DFT results

When Ni3Sb in Pm-3m is calculated with DFT (PBEsol), the elastic modulus C44 is 77.97 GPa, the VRH Poisson's ratio is 0.333, the isotropic aggregate VP is 5.383 km s⁻¹, the S-wave velocity of the polycrystalline material is 2.696 km s⁻¹ and the ΘD (elastic) is 388.2 K.
We ran DFT (PBEsol) on Mn5Fe2Pt7 in P4/mmm (remark: not the ground state) and found that its elastic modulus C44 is 99.34 GPa and its largest atomic spin magnetic moment is 3.859 μB.
We ran MACE-MPA-0+D3(BJ) (machine-learned potential) on Li2HfBr6 in P-31m and found that its elastic modulus C44 is 4.93 GPa and its VRH Poisson's ratio is 0.249.
When Hf3RhNi2Al3 in P-62m is calculated with MACE-MPA-0 (machine-learned potential), the elastic modulus C44 is 87.19 GPa, the VRH Poisson's ratio is 0.378, the isotropic aggregate VP is 4.659 km s⁻¹, the S-wave velocity of the polycrystalline material is 2.061 km s⁻¹ and the ΘD (elastic) is 273.7 K.
When Mg4Hg4S7Se in P3m1 is calculated with PET-OMat-S+D3(BJ) (machine-learned potential), the elastic modulus C44 is 13.62 GPa, the VRH Poisson's ratio is 0.372, the isotropic aggregate VP is 3.873 km s⁻¹, the S-wave velocity of the polycrystalline material is 1.749 km s⁻¹ and the ΘD (elastic) is 202.2 K.
We ran GFN1-xTB (tight binding) on In2Al3NP4 in R3m and found that its elastic modulus C44 is 23.93 GPa, its VRH Poisson's ratio is 0.329, its Vickers hardness predicted by an empirical model is 3.987 GPa, its isotropic aggregate VP is 5.500 km s⁻¹, its S-wave velocity of the polycrystalline material is 2.777 km s⁻¹ and its ΘD (elastic) is 332.1 K.
When InZrN2 in P4/mmm (lattice parameters set to YZrN2 values) is calculated with PET-OMat-S (machine-learned potential), the elastic modulus C44 is 39.25 GPa, the VRH Poisson's ratio is 0.323, the isotropic aggregate VP is 5.537 km s⁻¹, the S-wave velocity of the polycrystalline material is 2.831 km s⁻¹ and the ΘD (elastic) is 398.9 K.
When Mn4C in Pm-3m (lattice parameters set to Mn4N values) is calculated with DFT (PBEsol) (remark: doubtful), the elastic modulus C44 is 145.0 GPa, the largest atomic spin magnetic moment is 3.002 μB, the VRH Poisson's ratio is 0.214, the isotropic aggregate VP is 8.085 km s⁻¹, the S-wave velocity of the polycrystalline material is 4.875 km s⁻¹ and the ΘD (elastic) is 744.7 K.
When VRuCu2 in P4/mmm is calculated with PET-OMat-S (machine-learned potential), the elastic modulus C44 is 114.0 GPa and the VRH Poisson's ratio is 0.303.
We ran MACE-MPA-0 (machine-learned potential) on Nb4B2SnSe in P-6m2 and found that its elastic modulus C44 is 84.41 GPa, its VRH Poisson's ratio is 0.263, its isotropic aggregate VP is 5.668 km s⁻¹, its S-wave velocity of the polycrystalline material is 3.216 km s⁻¹ and its ΘD (elastic) is 424.9 K.
When Hf2Cu2PbSiAs2 in P-4m2 is calculated with PET-OMat-S (machine-learned potential), the elastic modulus C44 is 45.63 GPa, the VRH Poisson's ratio is 0.314, the isotropic aggregate VP is 4.235 km s⁻¹, the S-wave velocity of the polycrystalline material is 2.204 km s⁻¹ and the ΘD (elastic) is 282.4 K.
When GeGaBiSe in P3m1 is calculated with rev-vdW-DF2, the elastic modulus C44 is 16.77 GPa and the VRH Poisson's ratio is 0.269.
We ran PET-MAD-S 1.6+D3(BJ) (machine-learned potential) on Sn3Pt2S7Se3 in P3m1 and found that its elastic modulus C44 is 14.95 GPa and its VRH Poisson's ratio is 0.255.
When BaIn2 in P6/mmm is calculated with SevenNet-l3i5 (machine-learned potential), the elastic modulus C44 is 15.59 GPa, the frequency of the highest optical mode at Γ in the computed cell is 109.0 1/cm, the VRH Poisson's ratio is 0.337, the isotropic aggregate VP is 2.207 km s⁻¹, the S-wave velocity of the polycrystalline material is 1.093 km s⁻¹ and the ΘD (elastic) is 112.1 K.
We ran SevenNet-0 (machine-learned potential) on BiAlF6 in R-3 and found that its elastic modulus C44 is 32.63 GPa, its VRH Poisson's ratio is 0.132, its isotropic aggregate VP is 3.167 km s⁻¹, its S-wave velocity of the polycrystalline material is 2.063 km s⁻¹ and its ΘD (elastic) is 268.6 K.
When XeCl4 in I4/m (at 4 GPa) is calculated with r2SCAN+D3(BJ), the elastic modulus C44 is 0.10 GPa.
We ran MACE-MPA-0+D3(BJ) (machine-learned potential) on MgSc2SnO6 in P-3m1 and found that its elastic modulus C44 is 28.42 GPa and its VRH Poisson's ratio is 0.323.
We ran MACE-MPA-0 (machine-learned potential) on Mo2Ir3Zn in P4/mmm and found that its elastic modulus C44 is 164.9 GPa, its VRH Poisson's ratio is 0.278, its isotropic aggregate VP is 5.447 km s⁻¹, its S-wave velocity of the polycrystalline material is 3.023 km s⁻¹ and its ΘD (elastic) is 409.2 K.
We ran PET-OMat-S (machine-learned potential) on RuPdCo in P3m1 and found that its elastic modulus C44 is 75.57 GPa, its VRH Poisson's ratio is 0.291, its isotropic aggregate VP is 5.415 km s⁻¹, its S-wave velocity of the polycrystalline material is 2.938 km s⁻¹ and its ΘD (elastic) is 409.9 K.
We ran DFT (PBEsol) on NbRu2Zn in Fm-3m and found that its elastic modulus C44 is 115.2 GPa, its VRH Poisson's ratio is 0.336, its isotropic aggregate VP is 5.864 km s⁻¹, its S-wave velocity of the polycrystalline material is 2.913 km s⁻¹ and its ΘD (elastic) is 401.3 K.
When MgInFeCl6 in P312 is calculated with MACE-MPA-0 (machine-learned potential), the elastic modulus C44 is 9.85 GPa, the VRH Poisson's ratio is 0.042, the isotropic aggregate VP is 2.737 km s⁻¹, the S-wave velocity of the polycrystalline material is 1.893 km s⁻¹ and the ΘD (elastic) is 207.0 K.
We ran MACE-MPA-0 (machine-learned potential) on YLa3O6 in R-3 and found that its elastic modulus C44 is 37.08 GPa, its VRH Poisson's ratio is 0.276, its isotropic aggregate VP is 5.062 km s⁻¹, its S-wave velocity of the polycrystalline material is 2.815 km s⁻¹ and its ΘD (elastic) is 356.3 K.
We ran SevenNet-0 (machine-learned potential) on RbClF6 in R-3m (remark: doubtful: it relaxed to a cell whose proportions differ from the given one's by over 8%) and found that its elastic modulus C44 is 0.77 GPa, its VRH Poisson's ratio is 0.393, its isotropic aggregate VP is 2.160 km s⁻¹, its S-wave velocity of the polycrystalline material is 0.908 km s⁻¹ and its ΘD (elastic) is 115.5 K.
When Y3P2 in R-3m is calculated with MACE-MPA-0 (machine-learned potential), the elastic modulus C44 is 21.34 GPa, the VRH Poisson's ratio is 0.308, the isotropic aggregate VP is 5.084 km s⁻¹, the S-wave velocity of the polycrystalline material is 2.678 km s⁻¹ and the ΘD (elastic) is 300.5 K.